Formula	Theory	Result
platinum silicide (011)/lithium fluoride (100)	r2SCAN+rVV10	minimum atom–atom distance between film and substrate 1.78 Å; interface dipole potential step ΔV 2.38 eV
copper(I) bromide (110)/aluminum arsenide (110)	r2SCAN+rVV10	work of separation per unit area 1.05 J m⁻²; minimum atom–atom distance between film and substrate 2.29 Å; interface dipole potential step ΔV -0.325 eV